Computed values

Task: estimate the r2SCAN+rVV10 result for Tl2MnUTe4 (#10).
Answer: spin polarisation of current 100 %